Computed values

crystal	space group	case	functional	remark	result
dissociative electron capture by Si(SiH3)Cl3 in the gas phase giving SiCl3 + SiH3⁻	-	-	PBE0-D3(BJ)//ωB97X-D3(BJ)	not checked against measurements	thermochemical reaction threshold ΔE(0 K) 1.88 eV
zirconium carbide	Fm-3m	Ru hopping between interstitial positions	PBEsol on r2SCAN geometries	not checked against measurements	migration energy for three-dimensional diffusion 0.71 eV; highest saddle-point energy along the Ru diffusion path relative to bulk Ru 8.40 eV
dissociative ionization of gas-phase SnF2Cl2 by electron impact to give SnFCl2⁺ + F + 2e⁻	-	-	PBE0-D3(BJ)//ωB97X-D3(BJ)	not checked against measurements	thermochemical reaction threshold ΔE(0 K) 13.49 eV
initially bare (110) surface of rutile SnO2 after exchanging 7.0 oxygen atoms per square nanometer for 2 chlorine atoms apiece	-	reaction O(surface) + 2 HCl(g) → 2 Cl(surface) + H2O(g), surface unit cell of 1.29 nm²	r2SCAN+rVV10	not checked against measurements; a rebuilt layer, which a real surface needn't reach; sensitive to the slab's thickness	ΔEr averaged over coverage from 0 to this value -0.96 eV; mean reaction energy between 4.7 nm⁻² and this coverage 0.67 eV
porous organosilicate glass (SiCOH) with a CH3:Si ratio of 2:3 (Si27C18O45H54 model)	-	reaction Si-O + HF → Si-F + H-O of one molecule with one Si-O bond, one 1.62 Å bond in a 136° Si–O–Si bridge, selected for low TS energy, attack at the Si center bearing 3 O and 1 C, leaving O shared by 2 Si, evaluated with the still intact molecule next to the bond	r2SCAN+rVV10	the glass is a bond-switching model	attacked-Si Bader charge 3.15 e; AIM charge on the departing oxygen atom -1.63 e; atoms-in-molecules (AIM) net charge of the molecule's fluorine -0.81 e; Bader charge on the transferred H atom 0.76 e
freestanding ZrO2 membrane with (100) faces and 16 cation layers, derived from the tetragonal P42/nmc polymorph	-	orientation given in the axes of a 3.6 × 3.6 × 5.2 Å cell, both faces clean	r2SCAN+rVV10	not checked against measurements	mean metal–ligand bond distance ⟨d⟩ in metal layer 7 numbered from the surface and averaged over the two faces 2.154 Å; mean metal–ligand bond distance ⟨d⟩ in metal layer 8 numbered from the surface and averaged over the two faces 2.157 Å
bare Al(111)	-	C atom (bonded to H, N and C; one of 2 alike) of intact adsorbed pyridine, coverage 0.91 per nm²	r2SCAN ΔSCF on r2SCAN+rVV10 geometries	its lab check passed, but had no case like this	carbon 1s electron binding energy below the Fermi level after calibration against a single experimental peak 285.38 eV
In2O3 in the amorphous state	-	O atom (of a hydroxyl; neighbours In at 2.27 Å (which has 6 O), In at 2.33 Å (6 O); H at 0.978 Å; 0.98 Å from the defect) at interstitial H (charge +1; as a hydroxyl; nearest metals In at 2.6 Å, In at 2.8 Å, In at 2.9 Å, In at 3.2 Å and In at 3.3 Å)	r2SCAN ΔSCF	a learned potential made the glass; without the cell's charged background, about 0.2 eV higher per unit of positive charge	XPS chemical shift ΔEb of the O 1s level relative to its mean in the defect-free film 1.49 eV
tantalum trialuminide	I4/mmm	(211) face, outer planes as cut: Al/Al/Ta/Al at depths of 0.0/0.4/0.8/1.3 Å, axes: 3.8 × 3.8 × 8.6 Å	rev-vdW-DF2	not checked against measurements	surface energy σ (at mid-range chemical potentials) 2.21 J/m2; surface energy σ (Al-poor limit) 2.25 J/m2; surface energy σ (Al-rich limit) 2.17 J/m2
antipolar Pbca polymorph of ZrO2 with germanium on 6.25% of the metal sites (each cation plane normal to the polar phase's b axis filled before the adjacent one is started)	-	σ = 0, Zr30Ge2O64 supercell	DFT (LDA)	not checked against measurements	calculated band gap (counting any defect levels) 3.56 eV
(101)-oriented α-cristobalite SiO2 with 4.9 single surface silanol groups per square nanometer	-	etch step (*O)2Si(OH)2 + H2O(g) → (*O)Si(OH)3 + *OH (H2O breaking the Si-O back bond; once the site has reacted with 1 H2O), 1.63 nm² supercell	rev-vdW-DF2//r2SCAN+rVV10	not checked against measurements	reactant adsorption energy (negative if bound) -0.71 eV; ΔE (separated reactants → product) -0.16 eV; relative energy of the product at the best site found (separated reactants as zero) -0.31 eV
the gas-phase dissociative ionization e⁻ + C3H8 → iPr⁺ + H + 2 e⁻	-	parent molecule: propane	r2SCAN-D4//ωB97X-D3(BJ)	-	thermochemical reaction threshold ΔE(0 K) 11.31 eV